Task: estimate the HSE06 result for orthorhombic FeLaO3.
Answer: largest atomic moment 3.97 μB, magnetisation 0.00 T and lead of parallel spins over the best other order -214 meV per magnetic atom
As measured, FeLaO3 (Pnma) has an ordered moment of 4.6 μB (for Fe) and a saturation magnetisation of 0.00829 T (orthoferrite (perovskite), 298 K, weak net moment of canted antiferromagnet).

Task: estimate the r²SCAN result for a neutral N vacancy in Sr5Ti2N6 (P-1).
Answer: change of the net moment by a vacancy 1 μB

Q: What does r²SCAN give for GeP4SiZn2 (No. 82) (remark: no self-trapped carrier was found)?
A: The hole self-trapping energy is 0.00 eV.

Task: estimate the r²SCAN result for IrTiZr (No. 62).
Answer: elongation of the equilibrium shape 1.01, flatness of the equilibrium shape 1.03, share of the equilibrium shape on its main form of face 31 %, mean surface energy of the equilibrium shape 2.092 J/m², formation energy of a 5 nm particle -0.514 eV per atom and sphericity of the equilibrium shape 0.96

Task: estimate the r²SCAN result for Bi5S7 (C2/m).
Answer: elongation of the equilibrium shape 1.4, flatness of the equilibrium shape 1.095, share of the equilibrium shape on its main form of face 23 %, mean surface energy of the equilibrium shape 0.20 J/m², formation energy of a 5 nm particle -0.303 eV per atom and sphericity of the equilibrium shape 0.90

Task: estimate the r²SCAN result for MgO6Ta2 (No. 150).
Answer: shear modulus 114 GPa and Young's modulus 289 GPa

Q: What does r²SCAN give for CaGe3La (No. 63)?
A: The bulk modulus is 61 GPa.

Q: What does r2SCAN+rVV10 give for CsOs2O6 (Fd-3m)?
A: The formation energy is -1.4 eV/atom.

Q: What does r2SCANh give for olivine-type Mg2Se4Sn?
A: The formation energy is -1.0 eV/atom.

Task: estimate the HSE06+D3 result for wurtzite HgTe.
Answer: formation energy -0.2 eV/atom
When HgTe (cubic, F-43m) is measured, the formation enthalpy is -32.2 kJ/mol (298 K).

Task: estimate the r²SCAN result for a Fe9Nb2Zr(0001) slab (No. 166).
Answer: surface energy 2.4 J/m2

Q: What does r²SCAN give for a GeLa(010) slab (No. 63)?
A: The surface energy is 0.9 J/m2.